{"formula": "F-terminated amorphous Al2O3 (7.2 F nm⁻²)", "case": "surface Al atom (bonded to 4 O and F, and to F of the adsorbate; 3.2 Å below the adsorbate-free surface's top heavy atom) beside reacted F2 (split into 2 × F (on Al)), adsorption density 0.90 nm⁻²", "xc": "HSE06 ΔSCF on r2SCAN+rVV10 geometries", "remark": "its lab check passed, but had no case like this; one small patch, and a learned potential made the glass; the surface is metastable, as it has a lower form; its calibration, in a metal, may not carry over; other products may be lower", "binding energy Eb of the aluminum 2p3/2 level with respect to the vacuum level of the surface without adsorbates (calibrated to one measured line) [eV]": 80.96}